DFT results

ScTaPd2Sn2 in Pmn21; DFT (r2SCAN); minimum Ta–Pd interatomic distance: 2.59 Å; minimum Pd–Sn interatomic distance: 2.66 Å; minimum Sc–Pd interatomic distance: 2.73 Å
UNa3Te4 in P2/c; r²SCAN+rVV10; E_form: -1.03 eV/atom
P4O6 in P21/m; r²SCAN+rVV10 (remark: elastically unstable); elastic stiffness constant C11: 21.1 GPa; elastic stiffness constant C12: 2.4 GPa; elastic stiffness constant C13: 6.3 GPa; elastic stiffness constant C22: 26.8 GPa; elastic stiffness constant C23: 10.1 GPa; elastic stiffness constant C33: 22.3 GPa
CuPdRhHf in Pmmm; DFT (r2SCAN); Vzz at the Hf nucleus: 1.25 ×10²¹ V/m²; EFG asymmetry (Hf): 0.55; Hf NQCC (absolute value): 102 MHz; highest Hf NQR frequency: 21.1 MHz; Vzz at the Rh nucleus: -11.6 ×10²¹ V/m²; EFG asymmetry (Rh): 0.23
Ti2Ru3Si in Cmmm; DFT (r2SCAN); volume: 13.7 Å³ per atom
SnZr7 in Fm-3m; DFT (r2SCAN); imaginary part of the interband dielectric function at 0.5 eV: 114; imaginary part of the interband dielectric function at 0.75 eV: 62; imaginary part of the interband dielectric function at 1 eV: 33; imaginary part of the interband dielectric function at 1.25 eV: 25; imaginary part of the interband dielectric function at 1.5 eV: 24; imaginary part of the interband dielectric function at 2 eV: 16
FeNiPd6 in P4/mmm; DFT (r2SCAN); iron 3d density of states at the Fermi energy per eV per iron atom: 0.52; nickel 3d density of states at the Fermi energy per eV per nickel atom: 1.45; palladium 4d density of states at the Fermi energy per eV per palladium atom: 0.70
Gd2Cu(SO4)2(TeO3)2 in P-1; DFT (r2SCAN); elastic stiffness constant C44: 34.1 GPa; elastic stiffness constant C55: 46.8 GPa; elastic stiffness constant C66: 29.5 GPa; elastic stiffness constant C14: 8.4 GPa; elastic stiffness constant C15: 0.2 GPa; elastic stiffness constant C16: 11.1 GPa
Ru2GdSiP in I4mm; DFT (r2SCAN); silicon 3p occupation number per atom: 2.7; occupied Si 3p band center relative to the Fermi level: -3.96 eV; phosphorus 3p occupation number per atom: 3.4; occupied P 3p band center relative to the Fermi level: -4.98 eV
NbSc2N3 in Pnma; DFT (r2SCAN); imaginary part of the interband dielectric function at 3 eV: 2.3; imaginary part of the interband dielectric function at 5 eV: 7.9
Cu2Ni3Sc in P6/mmm; DFT (r2SCAN); 400–700 nm absorption cross section per volume of a sphere in water in the small-particle limit: 18 μm²/μm³; 700–1350 nm absorption cross section per volume of a sphere in water in the small-particle limit: 3.9 μm²/μm³
Mg4Pd2AgAu in R-3m; DFT (r2SCAN); K0: 92 GPa
AuRhLa3 in Cmcm; DFT (r2SCAN); average Bader charge of La: 1.21 e; average Bader charge of Rh: -1.83 e; average Bader charge of Au: -1.79 e
AuRuBa2N in P4/mmm; r²SCAN+rVV10; density of electronic states at εF: 0.39 per eV per atom
In2MgSc2 in P4/mbm; DFT (r2SCAN); perceptual lightness L*: 76; a* value: 2; b* value: 4; CIELAB chroma C*: 4
RuMgSc in Cmcm; DFT (r2SCAN); minimum Mg–Ru interatomic distance: 2.70 Å; minimum Sc–Ru interatomic distance: 2.76 Å